Computed values

compound & space group & case & method & remark & principal ¹⁷O hyperfine value (smallest in size) [MHz] & principal ¹⁷O hyperfine value (middle in size) [MHz] & principal ¹⁷O hyperfine value (largest in size) [MHz] & core-polarization part of the isotropic ¹⁷O hyperfine coupling [MHz] \\
\hline
monoclinic hafnia & - & Mn atom occupying a Hf lattice site, charge -1, spin 2, about C1 symmetry, nucleus: O with 1 Mn at 1.93 Å and 2 Hf at 2.04 to 2.05 Å, 1.93 Å from the atom with the most spin & HSE06 & - & -1.57 & -3.27 & 3.94 & -1.09 \\
α-quartz SiO2 & P3221 & As on Si's site next to interstitial H, charge -1, spin 1/2, about C1 symmetry, nucleus: O with 1 Si at 1.58 Å and 1 As at 1.98 Å, 1.98 Å from the atom with the most spin & HSE06 & this charge is never the stable one & -48.1 & -49.5 & -72.4 & 4.23 \\